First-principles data

At the transition-state theory on r²SCAN+rVV10 level, (3-aminopropyl)triethoxysilane adsorbed on amorphous Si3N4 surface with 4.3 NH2 nm⁻² and 4.3 NH nm⁻² (surface cell area 1.16 nm², p = 10 Pa) (remark: not checked against measurements; crowded by its periodic images; one patch of a glass that a learned potential made; the slab has a lower form) shows a log10 of the equilibrium fractional coverage of the molecular (non-dissociated) precursor state at 250 °C, ignoring its reactions of -4.5. According to transition-state theory on ωB97M-V//r²SCAN+rVV10, 1-octanethiol adsorbed on a-Al2O3 with a surface OH coverage of 7.2 per nm² (surface cell area 2.22 nm², p = 10 Pa) (remark: not checked against measurements; one patch of a glass that a learned potential made; the slab has a lower form) has a log10 of the equilibrium fractional coverage of the molecular (non-dissociated) precursor state at 250 °C, ignoring its reactions of -3.0. According to transition-state theory on HSE06-D3(BJ)//r²SCAN+rVV10, (1,3-cyclohexadiene)(p-cymene)ruthenium adsorbed on a full inhibitor layer of (dimethylamino)trimethylsilane (bound by SiMe3(NMe2) + H* → SiC3H9* + C2H7N; 2.8 per nm²), less one molecule per cell, on a-SiO2 with a surface OH coverage of 4.1 per nm² (surface cell area 1.45 nm², p = 10 Pa) (remark: not checked against measurements; one patch of a glass that a learned potential made; the slab has a lower form; with estimated vibrations) has a log10 of the equilibrium fractional coverage of the molecular (non-dissociated) precursor state at 250 °C, ignoring its reactions of -6.7. At the transition-state theory on r²SCAN+rVV10 level, (cyclopentadienyl)tris(dimethylamido)hafnium adsorbed on a full inhibitor layer of trimethoxy(phenyl)silane (bound by SiPh(OMe)3 → SiC9H13O3* + ½ H2; 1.3 per nm²), less one molecule per cell, on clean W(110) surface (surface cell area 1.48 nm², p = 10 Pa) (remark: not checked against measurements; with estimated vibrations) shows a log10 of the equilibrium fractional coverage of the molecular (non-dissociated) precursor state at 250 °C, ignoring its reactions of -1.8. At the transition-state theory on rev-vdW-DF2//r²SCAN+rVV10 level, tetrakis(dimethylamido)hafnium adsorbed on a full inhibitor layer of benzaldehyde (bound by benzaldehyde → C7H5O* + ½ H2; 2.5 per nm²), less one molecule per cell, on clean Ru(0001) surface (surface cell area 1.57 nm², p = 10 Pa) (remark: not checked against measurements; the inhibitors move aside, over an unknown barrier; with estimated vibrations) shows a log10 of the equilibrium fractional coverage of the molecular (non-dissociated) precursor state at 250 °C, ignoring its reactions of -12.0. According to transition-state theory on optB88-vdW//r²SCAN+rVV10, trimethylgallium adsorbed on bare Mo(110) (1.12 nm² cell, gas at 10 Pa) (remark: not checked against measurements; a lower, reacted state exists) has a log10 of the equilibrium fractional coverage of the molecular (non-dissociated) precursor state at 250 °C, ignoring its reactions of -0.2. According to transition-state theory on optB88-vdW//r²SCAN+rVV10, pentanenitrile adsorbed on amorphous HfO2 with 6.7 OH per nm² (1.19 nm² cell, gas at 10 Pa) (remark: not checked against measurements; one patch of a glass that a learned potential made) has a log10 of the equilibrium fractional coverage of the molecular (non-dissociated) precursor state at 250 °C, ignoring its reactions of -2.9.